Computed values

Crystal, Symmetry, Method, Cell parameter a [angstrom], Unit-cell parameter b [angstrom], c lattice constant [angstrom]
triclinic H4MnPO5F, P-1, r2SCAN+rVV10, 5.435, 5.648, 7.872